HSE06 on r2SCAN geometries run on amorphous Ga-Zn oxide (Ga:Zn = 5:1), O atom (bonded to 3 Ga; 2.39 Å from the defect) at an O vacancy holding two H (charge 0; as two H on metals; the missing O was bonded to 2 Ga and 1 Zn; nearest metals Ga at 1.7 Å, Ga at 1.9 Å, Zn at 2.0 Å, Ga at 3.0 Å and Ga at 3.2 Å) (remark: such values missed their lab check; a learned potential made the glass) finished: quadrupole coupling C_Q of ¹⁷O = 6.40 MHz
r2SCAN ΔSCF on HSE06 geometries run on Si3N4/GaN system (polar GaN orientations), N atom (bonded to 2 Si at 1.74 to 1.75 Å and 1 Ga at 1.97 Å; 0.0 Å from the defect's centre; 1.3 Å into the amorphous Si3N4 from the interface at the Ga face (0001) of GaN) at an N dangling bond (backed by two Si and one Ga) (charge 0; spin moment 1 μB; 1.3 Å into the amorphous Si3N4 from the interface at the Ga face (0001) of GaN) in a stack (remark: atoms' shifts narrowly missed their lab check; one small model of the interface; the mean of any spin-split line; the carrier is trapped on other atoms nearby; includes this model's interface dipole) finished: core-level N 1s binding-energy shift (relative to the mean line inside the GaN without the defect) = -0.38 eV
DD-RSH-CAM run on ordered AlSb0.75As0.25 (space group #215), interstitial F atom (F(i)), ordered alloy finished: distance from the F atom to its nearest neighbour, Al (charge +1) = 1.72 Å, distance from the F atom to its nearest neighbour, Al (charge -1) = 1.88 Å
HSE06 run on MgO (magnesium oxide) (space group #225), interstitial H atom (H(i)), total magnetic moment 0 μB for q = +1 and 1 μB for q = 0 (remark: one charge is never the lowest (negative U); such energies were too low in their lab check) finished: vertical photoionization energy (electron release from charge 0) = 4.95 eV, vertical emission energy if radiative (hole capture at charge 0) = 1.59 eV